compound	system	method	remark	log₁₀(r(NiAl(110))/r(HfO$_2$)), T = 150 °C	log₁₀(r(NiAl(110))/r(HfO$_2$)), T = 250 °C	log₁₀(r(NiAl(110))/r(HfO$_2$)), T = 350 °C
bare NiAl(110) versus amorphous HfO$_2$ with 6.7 OH per nm²	initial uptake of tetrakis(tert-butoxo)hafnium with no inhibitor, precursor at 10 Pa	transition-state theory on rev-vdW-DF2//r2SCAN+rVV10 (no better than guessing on published processes)	this method missed its lab check on sticking probabilities; first steps on ideal surfaces, not a film's selectivity; one patch of a glass that a learned potential made; this approach missed its lab check on selectivity; uptake on NiAl(110) may be too high	-3.7	-5.2	-5.9